DFT results

Formula, Space group, Method, Formation energy per atom [eV atom⁻¹]
AuNiSb, F4̄3m, LDA, -0.10